Calculated properties

compound, case, functional, remark, "Ga 1s binding energy shift without final-state effects, relative to the Ga average in the defect-free film [eV]", "Ga 1s binding energy shift in the initial-state approximation, relative to the same atom without the defect [eV]"
amorphous InGaZnO4 generated with a cooling rate of 3 K/ps, "Ga atom (bonded to 5 O; 2.91 Å from the defect) at interstitial H (charge +1; as a hydroxyl; nearest metals Zn at 2.4 Å, Zn at 2.5 Å, In at 2.6 Å, Ga at 2.9 Å and In at 3.0 Å)", r²SCAN, "not checked against measurements; a learned potential made the glass; includes a lasting rearrangement of the glass; without the cell's charged background, about 0.2 eV higher per unit of positive charge; with the core hole its sign may differ", -0.15, 0.24
amorphous-phase Ga2O3, "Ga atom (bonded to 5 O; 3.46 Å from the defect) at interstitial H (charge -1; as a hydroxyl; nearest metals Ga at 2.4 Å, Ga at 2.5 Å, Ga at 2.5 Å, Ga at 2.6 Å and Ga at 2.7 Å)", r²SCAN, "not checked against measurements; a learned potential made the glass; metals trap two of the electrons, and in HSE06 such forms are almost never as stable as charge +1; includes a lasting rearrangement of the glass; without the cell's charged background, about 0.2 eV higher per unit of positive charge; with the core hole its sign may differ", -0.27, -0.07
amorphous In-Ga-Zn-O (In:Ga:Zn = 1:3:2), "Ga atom (bonded to 4 O; 2.80 Å from the defect) at interstitial H (charge -1; as a hydroxyl; nearest metals Ga at 2.3 Å, Zn at 2.5 Å, Ga at 2.8 Å, Zn at 2.8 Å and Ga at 2.9 Å)", r²SCAN, "not checked against measurements; a learned potential made the glass; metals trap two of the electrons, and in HSE06 such forms are almost never as stable as charge +1; without the cell's charged background, about 0.2 eV higher per unit of positive charge; with the core hole its sign may differ", -0.18, 0.21